Simulation summary

[HSE06 hybrid DFT] Au2Ag in I4/mmm, neutral B interstitial, 27-atom cell, Ag-rich (remark: doubtful: it includes the strain energy of another functional's geometry): E_form = 2.04 eV
[vdW-DF-C09] MnAu14Ge in Amm2, No. 38, neutral Mn-on-Au antisite (site 6 of 7), 32-atom cell, from the pure elements (remark: doubtful: it includes the strain energy of another functional's geometry): E_form = 0.15 eV
[PET-OMat-S (machine-learned potential)] BaIn4Ga3 in P4/mmm, neutral In vacancy, 32-atom cell, from the pure elements: E_form = 0.64 eV
[r2SCAN meta-GGA] LiLa2ReO6 in P21/c, neutral Re vacancy, 40-atom cell, from the pure elements (remark: doubtful): E_form = 2.67 eV
[MACE-MPA-0 (machine-learned potential)] Zr3CuAl3Si2 in P31m, No. 157, neutral Zr-on-Cu antisite, 54-atom cell, from the pure elements: E_form = 2.29 eV
[DFT (PBEsol)] BaPd4Bi2 in P42/mnm, No. 136, neutral Pd-on-Ba antisite, 28-atom cell, from the pure elements: E_form = 1.95 eV
[r²SCAN-L] NbV4In in F-43m, No. 216, neutral vanadium-on-Nb antisite, 24-atom cell, from the pure elements: E_form = 0.69 eV
[r²SCAN+D3(BJ)-ATM] Mg2Cd3ZnTe6 in Cm, No. 8, neutral Zn-on-Mg antisite (site 2 of 2), 36-atom cell, from the pure elements: E_form = 1.09 eV
[PET-OMat-S (machine-learned potential)] MgPb3S4 in R-3m, No. 166, neutral Mg-on-S antisite (next to 3 Mg and 3 Pb), 32-atom cell, from the pure elements: E_form = 2.90 eV
[r²SCAN+D3(BJ)-ATM] CdAl4P4Se in R3m, No. 160, neutral P-on-Al antisite (site 1 of 4), 40-atom cell, from the pure elements: E_form = 3.28 eV
[r2SCAN meta-GGA] Pt3SeS3Te2 in P3m1, No. 156, neutral interstitial Li atom, 36-atom cell, from the pure elements (remark: doubtful: it includes the strain energy of another functional's geometry): E_form = -0.83 eV
[PET-OMat-S (machine-learned potential)] Ti3Ga in Pm-3n, No. 223, neutral Ti-on-Ga antisite, 32-atom cell, Ti-rich: E_form = 0.49 eV
[DFT-LDA] VP2O7 in P1, No. 1, neutral O-site vacancy (site 2 of 4), 40-atom cell, from the pure elements (remark: doubtful: it includes the strain energy of another functional's geometry): E_form = 4.42 eV
[OFR2] LiBa3Nb2O9 in P-3m1, No. 164, neutral Li-on-Nb antisite, 30-atom cell, from the pure elements (remark: doubtful: it includes the strain energy of another functional's geometry): E_form = 12.26 eV
[r2SCAN meta-GGA] LaFeCoB2 in I-4m2, No. 119, neutral La-on-Fe antisite, 25-atom cell, from the pure elements: E_form = 5.25 eV
[MS-B86bl] Ti5V3C4 in Cm, neutral C vacancy (site 3 of 4), 36-atom cell, from the pure elements (remark: doubtful: it includes the strain energy of another functional's geometry): E_form = 2.44 eV